rutile SnO2 (P42/mnm), N on O's site next to N on O's site, charge +2, spin 1, about C1 symmetry, nucleus: Sn with 6 O at 2.04 to 2.07 Å, 4.58 Å from the atom with the most spin by PBEsol on HSE06 geometries (remark: the isotropic part lacks core polarization) => isotropic ¹¹⁹Sn hyperfine coupling constant A$_{iso}$ 12.8 MHz, A$_{dip}$(¹¹⁹Sn) (A∥ = A$_{iso}$ + 2A_dip) 0.47 MHz
GaAs (gallium arsenide), defect pair of the Ga vacancy and a substitutional Sn impurity at the Ga site, charge -1, spin 1/2, about C1 symmetry, nucleus: Sn with 4 As at 2.58 to 2.61 Å, part of the defect, 4.6 Å from the atom with the most spin by HSE06 (remark: probably depends on the cell's size; sensitive to the k-mesh; rough, as it's sensitive to the k-mesh; the isotropic part lacks core polarization) => isotropic ¹¹⁹Sn hyperfine coupling constant A$_{iso}$ 11.1 MHz, A$_{dip}$(¹¹⁹Sn) (A∥ = A$_{iso}$ + 2A_dip) -0.84 MHz
baddeleyite-type hafnia, defect pair of a substitutional Ti impurity at the Hf site and a substitutional Sn impurity at the Hf site, charge +1, spin 1/2, about C1 symmetry, nucleus: Sn with 7 O at 2.03 to 2.37 Å, part of the defect, 2.27 Å from the atom with the most spin by r²SCAN on HSE06 geometries (remark: the isotropic part lacks core polarization) => isotropic ¹¹⁹Sn hyperfine coupling constant A$_{iso}$ 83.6 MHz, A$_{dip}$(¹¹⁹Sn) (A∥ = A$_{iso}$ + 2A_dip) 3.44 MHz
InGaZnO4 (P2/m), Li on Zn's site next to Sn on Ga's site, Ga and Zn ordered in rows, charge +1, spin 1/2, about C1 symmetry, nucleus: Sn with 5 O at 1.96 to 2.08 Å, part of the defect, 4.14 Å from the atom with the most spin by HSE06 (remark: the isotropic part lacks core polarization) => isotropic ¹¹⁹Sn hyperfine coupling constant A$_{iso}$ 9.61 MHz, A$_{dip}$(¹¹⁹Sn) (A∥ = A$_{iso}$ + 2A_dip) -0.42 MHz